DFT results

SnSiO4 [P-421m] was studied in revTPSS, where its volume equals 10.1 Å³/atom.
Within DFT (PBEsol), KGaGeS4 [I-4] is found to have an energy of formation of -0.75 eV/atom.